NiAl [Pm-3m], cleavage through a sheet of Cu on Ni sites in the (110) plane, 2.16 Cu per nm² or 1 per 4 primitive cells of the plane, neutral cell, cut between atomic planes 2.02 Å apart, with Ni and Al outermost on both sides by r2SCAN (remark: not checked against measurements) -> change in the relaxed work of separation per Cu atom (its segregation energy from the crystal to the new surface, negative if it embrittles) -0.37 eV, relative change in the relaxed work of separation (from the pure crystal's) -3.6 %, relaxed work of separation (both faces together) 3.43 J/m²
Cl2 on amorphous HfO2 (6.7 F per nm²), coverage 0.84 per nm², intact by rev-vdW-DF2//r2SCAN+rVV10 (remark: not checked against measurements; one small patch, and a learned potential made the glass; the surface is metastable, as it has a lower form) -> adsorption energy (negative if bound) -0.55 eV
silanol-terminated SiO2 (α-cristobalite, (101) face) with 4.9 single ≡Si–OH sites per nm², O atom (in C8H24N4O3Ta; bonded to 2 O) of the adsorbed product of the step O-Ta(NMe2)4* + O3 → O-Ta(NMe2)3(NMeCH2-OOOH)* (earlier: Ta(NMe2)5 binds at O-H and loses NMe2 as HNMe2), coverage 0.61 per nm² by HSE06 ΔSCF on r2SCAN+rVV10 geometries (remark: not checked against measurements; the product may have lower forms; less sure, as electrons probably drifted into a level that the hole pulls down) -> core-level O 1s binding-energy shift (relative to O bonded to 2 O in gaseous O3) -7.32 eV
gaseous TaOF3, name: trifluorooxotantalum by binary-encounter-Bethe (BEB) theory on G0W0 levels//ωB97X-D3(BJ) (remark: not checked against measurements) -> peak total electron-impact ionization cross section 8.75 Å², electron energy at the peak of the ionization cross section 109 eV
gallium monoarsenide, C atom occupying an As lattice site adjacent to an As monovacancy, charge +1, spin 1/2, about Cs symmetry, nucleus: Ga with 4 As at 2.45 to 2.48 Å, 4.0 Å from the atom with the most spin, mean of 2 alike by DD-PBE0 on HSE06 geometries (remark: this charge is never the stable one; the isotropic part lacks core polarization) -> isotropic ⁶⁹Ga hyperfine coupling a 57.3 MHz, axial ⁶⁹Ga hyperfine coupling b (A∥ = a + 2b) 3.46 MHz
Cu substituting for Al at the Al3Sc(111)/N-terminated WC-type TaN(0001) coincidence interface, one solute atom per 0.87 nm², matched at 1:4 surface cells, rotated by 0°, TaN strained by -1.6% and -1.6% by r2SCAN (remark: not checked against measurements; an idealized interface, with no sites tried inside the TaN; the conductor would break within itself first; the fracture surfaces are metastable) -> free-surface segregation energy from a substitutional site in bulk Al3Sc (negative if bound) (solute on the Al3Sc fracture surface) 0.47 eV
aniline adsorbed on Cu(100), with half a layer of Cl in fourfold hollows (c(2×2)), coverage 0.99 per nm², intact by r2SCAN+rVV10 (remark: not checked against measurements) -> adsorption energy (negative if bound) -0.52 eV
gaseous SnH2(OMe)2, name: dihydridodimethoxotin by binary-encounter-Bethe (BEB) theory on G0W0 levels//ωB97X-D3(BJ) (remark: this method missed its lab check) -> peak total electron-impact ionization cross section 14.3 Å²
the gas-phase oxidative addition Mo(EtCp)2 + CH3OH → MoH(CH3O)(EtCp)2 by ωB97M-V//ωB97X-D3(BJ) (remark: this method missed its lab check on activation energies) -> activation enthalpy at 298 K (from separated reactants, singlet path) 54.8 kJ/mol
Si-terminated CoSi2(111)/Ru(0001) coincidence interface with Mg on the Co site, one solute atom per 0.86 nm², matched at 7:13 surface cells, rotated by 5.2°, Ru strained by 2% and 2% by PBEsol (remark: the same calculation in r2SCAN missed its lab check; an idealized interface, with no sites tried inside the Ru; the conductor would break within itself first) -> Rice-Wang change in the work of separation per solute atom (negative if embrittling) (solute on the Ru fracture surface) -0.32 eV
the reaction Ni(CH3N(CH2)CH2CH2N(CH3)CH3)Cl2* → NiCl2* + CH3N(CH2)CH2CH2N(CH3)CH3* on Al-terminated Ni2Al3(10-11) by rev-vdW-DF2 -> Ni-N distance in the transition state (breaking bond) 3.93 Å, magnitude of the transition state's imaginary frequency (rigid slab) 46 cm-1, net Bader charge on the adsorbate in the transition state -3.67 e, zero-point correction to the forward barrier -0.04 eV
ordered Hf0.5Zr0.5O2 [Pc, monoclinic], C atom occupying an O lattice site adjacent to an Y atom occupying a Hf lattice site, an ordered alloy, in its lowest form at each charge by HSE06 (remark: not checked against measurements) -> change in formation energy at a hydrostatic volume change of -1.5% (charge +1, Fermi level at the valence band top) 223 meV, change in formation energy at a hydrostatic volume change of +1.5% (charge +1, Fermi level at the valence band top) -222 meV, change in formation energy at -2% biaxial strain in the (001) plane (charge +1, Fermi level at the valence band top) 487 meV, change in formation energy at +2% biaxial strain in the (001) plane (charge +1, Fermi level at the valence band top) -504 meV, change in formation energy at -1% strain under uniaxial stress along [100] (charge +1, Fermi level at the valence band top) 24 meV, change in formation energy at +1% strain under uniaxial stress along [100] (charge +1, Fermi level at the valence band top) -24 meV
aluminium nitride, B atom occupying an Al lattice site adjacent to a Li atom occupying an Al lattice site, charge -1, spin 1/2, about C1 symmetry, nucleus: N with 1 B at 1.60 Å and 2 Al at 1.95 to 1.96 Å, with the most spin by HSE06 -> principal ¹⁴N hyperfine value (smallest in size) -9.32 MHz, principal ¹⁴N hyperfine value (middle in size) -9.63 MHz, principal ¹⁴N hyperfine value (largest in size) 101 MHz, core-polarization part of the isotropic ¹⁴N hyperfine coupling -36.7 MHz
hexagonal molybdenum(IV) telluride, Sn atom occupying a Mo lattice site by r2SCAN+rVV10 -> Bader charge of the Sn atom (defect charge -1) 0.85 e, Bader charge of the Sn atom (defect charge -2) 0.83 e
post-reactive complex for BBr3 + Al(CH3)2Cl → BBr2Cl + Al(CH3)2Br (ligand exchange, gas phase), singlet by r2SCAN-D4//ωB97X-D3(BJ) (remark: not checked against measurements) -> enthalpy at 298 K relative to the separated reactants -39.2 kJ/mol
hydroxylated (0001) surface of wurtzite ZnO with 5.6 bridging OH groups per nm², surface Zn atom (bonded to 3 O, and to F of the adsorbate; 1.4 Å below the adsorbate-free surface's top heavy atom) beside intact adsorbed MoF6, coverage 0.92 per nm² by r2SCAN ΔSCF on r2SCAN+rVV10 geometries (remark: its lab check passed, but had no case like this; the slab has an unscreened polarization field; partly dissociated, with a bond stretched by over 18%; the slab's own field lowers the top's lines by roughly 0.2 eV against the substrate's; its calibration, in a metal, may not carry over; a bond of the surface opens) -> core-level Zn 2p3/2 binding energy (from the vacuum level of the adsorbate-free surface, calibrated to one measured line) 1024.01 eV
clean Al(100) surface after uptake of 12.6 S atoms/nm², 1.27 nm² cell by r2SCAN+rVV10 (remark: a rebuilt layer, which a real surface needn't reach) -> number of broken back bonds in the cell 53
WCl5 + H2O2 → W(OOH)Cl4 + HCl (gas-phase protonolysis) by transition-state theory with Eckart tunneling on ωB97M-V//ωB97X-D3(BJ) (remark: this method missed its lab check on rates; strong spin-orbit coupling is left out) -> log10 of the rate constant in cm³ molecule⁻¹ s⁻¹ (100 °C, high-pressure limit) -16.1, log10 of the rate constant in cm³ molecule⁻¹ s⁻¹ (200 °C, high-pressure limit) -15.6, log10 of the rate constant in cm³ molecule⁻¹ s⁻¹ (300 °C, high-pressure limit) -15.3, log10 of the rate constant in cm³ molecule⁻¹ s⁻¹ (400 °C, high-pressure limit) -15.1
bare monoclinic ZrO2(-111), C atom (in C4H9O; bonded to O and 3 C) of reacted tBuOH (split into C4H9O (on Zr) and H (on O)), coverage 0.75 per nm² by r2SCAN+rVV10 (remark: other products may be lower) -> bond length C-O 1.43 Å, shortest bond length C-C 1.52 Å, longest bond length C-C 1.53 Å, height above the adsorbate-free surface's top heavy atom 2.2 Å
Ge(100)-(2×1) surface made up of H–Ge–Ge–OH dimers with all OH groups on one side of the row, band of the C-C stretch of CH3 bonded to C (mixed with the N-C stretch of CH3 bonded to N; the highest in wavenumber of 3 such; one mode per cell) at the reacting site after the step O-H* + Hf(NEtMe)4 → O-Hf(NEtMe)3* + HNEtMe, 1.3 nm² cell by r2SCAN+rVV10 (remark: the product may have lower forms) -> harmonic wavenumber 1044 cm-1
HI* dissociation into H* and I* on (CH3)3CN-covered Mo(110) ((CH3)3CN coverage 2.9 nm⁻²), 1.75 nm² cell by rev-vdW-DF2 (remark: not checked against measurements) -> reaction energy (each species adsorbed separately) -2.62 eV
gold dialuminide [Fm-3m, cubic], Cr atom occupying an Al lattice site by r2SCAN -> Bader charge of Cr 0.84 e, magnetic moment of Cr 3.70 μB, relaxation volume 2.8 Å³, shortest Cr-Au distance 2.66 Å, shortest Cr-Al distance 2.99 Å
gaseous Co(CO)(thf), name: carbonyl(tetrahydrofuran)cobalt by ωB97M-V//ωB97X-D3(BJ) (remark: not checked against measurements) -> adiabatic ionization energy 5.49 eV
O interstitial at the (10-11) twin boundary in WC-type TaN, one solute atom per 0.90 nm² by r2SCAN (remark: not checked against measurements) -> segregation energy from an interstitial site in bulk TaN (negative if bound) (most stable site) -3.23 eV
(0001) face of beta-Si3N4 bearing 6.0 fluorine atoms and 6.0 NH groups per square nanometer, etch step (*N)2(*NH)SiF + HF(g) + NH3(g) → (*N)(*NH)SiF2 + *NH + NH3(g) (HF breaking the Si-N back bond (to *N), with NH3 as the proton's relay), 1.50 nm² cell by r2SCAN+rVV10 (remark: one edge is a state of the slab's back; the product has a lower form) -> highest occupied level of the slab (after the step, with any gaseous product gone, relative to vacuum) -6.26 eV, lowest unoccupied level of the slab (after the step, with any gaseous product gone, relative to vacuum) -1.65 eV
rhodium aluminide [Pm-3m, cubic], Sc atom occupying a Rh lattice site, rich limits set by the pure elements or spontaneous vacancies, ignoring other compounds by optB86b-vdW on r2SCAN geometries (remark: not checked against measurements; may not be converged with the cell's size) -> solution energy (Rh-rich, Sc from bulk Sc) 2.18 eV, solution energy (Al-rich, Sc from bulk Sc) 0.44 eV
HCOOH* → CHOH* + O* step on the (10-15) facet of Ru precovered with 1.2 DMBD per nm², 1.69 nm² cell, dmbd: 2,3-dimethylbutadiene by RPBE//rev-vdW-DF2 (remark: an adsorbed state may be short-lived) -> activation barrier from the adsorbed reactant 0.74 eV
Cl-covered Si(001)-2×1, reaction P(SiH3)3(g) + Cl* → P(SiH3)2* + SiH3Cl(g) (exchange with a surface group; the two bonds swap partners) at a surface Si atom, 2.36 nm² cell by HSE06-D3(BJ)//r2SCAN+rVV10 with a CCSD(T) cluster correction (remark: not checked against measurements; includes a rearrangement after desorption) -> overall barrier (largest rise from any state to a later one, desorption included) 1.37 eV
H interstitial in amorphous In-Ga-Zn-O (In:Ga:Zn = 1:2:1), 171-atom sample no. 8 by HSE06 + transition-state theory with r2SCAN prefactors (remark: a learned potential made the glass; the activation energy is too high, to judge by measurements) -> log10 of the defect's diffusivity in cm²/s (at 100 °C, Fermi level at the conduction band minimum, with trapping at charge -1) -20.7, log10 of the defect's diffusivity in cm²/s (at 200 °C, Fermi level at the conduction band minimum, with trapping at charge -1) -16.5, log10 of the defect's diffusivity in cm²/s (at 300 °C, Fermi level at the conduction band minimum, with trapping at charge -1) -13.9, log10 of the defect's diffusivity in cm²/s (at 400 °C, Fermi level at the conduction band minimum, with trapping at charge -1) -12.0
wurtzite GaN [P63mc], P on N's site next to P on N's site, charge +1, spin 1/2, about Cs symmetry, nucleus: Ga with 3 N at 1.92 Å and 1 P at 2.29 Å, 2.29 Å from the atom with the most spin, mean of 2 alike by PBEsol on HSE06 geometries (remark: this charge is never the stable one) -> quadrupole coupling eQVzz/h of ⁶⁹Ga 22.8 MHz, net spin on the atom (in its Voronoi cell) 0.050 electrons
oxygen-vacancy–hydrogen complex near the interface of o-HfO2(100) grown on a-SiO2, 0.3 Å into the orthorhombic HfO2 from interface 1 by HSE06 (remark: one site in one model; the passivant doesn't stay bonded at the defect; its depth differs with its charge; not checked against measurements) -> binding energy (positive if bound) relative to interstitial H 6.4 Å into the amorphous SiO2 (Fermi level at the VBM of orthorhombic HfO2) 1.15 eV, binding energy (positive if bound) relative to interstitial H 6.4 Å into the amorphous SiO2 (Fermi level at mid-gap of orthorhombic HfO2) 1.15 eV
elementary step Ru(CH3C(CH)C(CH2)CH3)(CO)3* → Ru(CO)3* + CH3C(CH)C(CH2)CH3* over Al–Ru-terminated RuAl(110) by rev-vdW-DF2 (remark: the barrier may be far too high, as the path may not begin at the reactant's lowest pose) -> Ru-C distance in the transition state (breaking bond) 2.62 Å, magnitude of the transition state's imaginary frequency (rigid slab) 117 cm-1, net Bader charge on the adsorbate in the transition state -1.77 e, zero-point correction to the forward barrier -0.14 eV